C3Sc2Ti4 (C2/m, no. 12) by PET-MAD-S 1.6 (machine-learned potential) → frequency of the lowest Γ-point optical mode (negative values denote imaginary frequencies) 169.0 cm^-1
Pt2RuV (P4/mmm, no. 123), at the lattice parameters of VFePt2 by PBEsol → frequency of the lowest Γ-point optical mode (negative values denote imaginary frequencies) 96.95 cm^-1
NaScO2 (R-3m), at 12 GPa by r²SCAN → frequency of the lowest Γ-point optical mode (negative values denote imaginary frequencies) -407.8 cm^-1
CdPb3Sn2Te6 (Pm, no. 6), pressure: 3 GPa by PBEsol → frequency of the lowest Γ-point optical mode (negative values denote imaginary frequencies) 13.12 cm^-1
Ga2Li2S3Se (C2, no. 5), [001]–[010] shear strain: +6.75% by PBEsol → frequency of the lowest Γ-point optical mode (negative values denote imaginary frequencies) 89.35 cm^-1, mean electronic dielectric constant ε∞ 5.324, polarization-averaged long-wavelength refractive index 2.307
platinum(II) sulfide (PtS) (P42/mmc, no. 131), under uniaxial strain of -1.5% in the [100] direction by WC → frequency of the lowest Γ-point optical mode (negative values denote imaginary frequencies) 105.0 cm^-1
FeNb5 (P4/mmm, no. 123), -0.8% (001) biaxial strain by HSE06 → frequency of the lowest Γ-point optical mode (negative values denote imaginary frequencies) 31.47 cm^-1
Fe2Pd3Zn (P4/mmm, no. 123) by r²SCAN → frequency of the lowest Γ-point optical mode (negative values denote imaginary frequencies) 79.79 cm^-1